ZnMgTeSe (space group R3m), Cr dopant on a Mg site (CrMg) | HSE06 hybrid DFT | transition level above valence band (0/-1): 1.58 eV | transition level below conduction band (0/-1): 0.95 eV
Cd7ZnTe8 (cadmium zinc telluride) (space group F-43m), Li dopant on a Zn site (LiZn) | r²SCAN+rVV10 with HSE06 band edges | transition level above valence band (0/-1): 0.08 eV | transition level below conduction band (0/-1): 1.53 eV